Computed values

compound  symmetry  case  method  remark  result
Hf3Ti2C2N3  Imm2  -  hybrid DFT (HSE06)  -  D(E) averaged from about 0.4 eV below to about 0.4 eV above E_F 0.247 states/eV per atom
tetragonal LaW2Si2C  No. 123  -  DFT (LDA)  -  D(E) averaged from about 0.4 eV below to about 0.4 eV above E_F 0.466 states/eV per atom
Sr2AgGa  P21/m  Ba substituting for Sr (next to 4 Ag and 3 Ga), 1 in 16  SG4  -  D(E) averaged from about 0.4 eV below to about 0.4 eV above E_F 0.733 states/eV per atom
TaRuRh2  P4/mmm  neutral Ru-on-Ta antisite, 32-atom cell  DFT (PBEsol)  -  D(E) averaged from about 0.4 eV below to about 0.4 eV above E_F 0.795 states/eV per atom
monoclinic Ba5Sr2Ca5  No. 12  V(Ca)⁰ defect (site 3 of 3), 36-atom host supercell  hybrid DFT (HSE06)  -  D(E) averaged from about 0.4 eV below to about 0.4 eV above E_F 1.222 states/eV per atom
trigonal TiV3C2Ge2  No. 156  v(V)⁰ defect (site 3 of 3), 32-atom host supercell  vdW-DF3-opt1  -  D(E) averaged from about 0.4 eV below to about 0.4 eV above E_F 0.559 states/eV per atom
MgCr5Te8  F-43m  -  DFT (r2SCAN)  -  D(E) averaged from about 0.4 eV below to about 0.4 eV above E_F 0.258 states/eV per atom; spin polarization near the Fermi level 88.81 %; max. atomic spin moment m_s 3.871 μB
tetragonal KLi2NiO2  No. 139  -  DFT (r2SCAN)  doubtful: the average over energy may be far from the value at the Fermi level itself, and can even change the other way  D(E) averaged from about 0.4 eV below to about 0.4 eV above E_F 0.437 states/eV per atom